Simulation summary

crystal  symmetry  case  theory  shortest distance from Rh to the nearest Rh [Å]  shortest distance from Rh to the nearest Ru [Å]  shortest distance from Rh to the nearest Al [Å]  shortest distance from Ru to the nearest Ru [Å]  shortest distance from Ru to the nearest Al [Å]  shortest distance from Al to the nearest Al [Å]
ruthenium monoaluminide (RuAl)  No. 221  random distribution of Rh on the Ru sublattice, 25.0 defects per 100 lattice sites, i.e. 50% of the Ru sublattice  PBEsol  2.93  2.94  2.55  2.96  2.53  2.87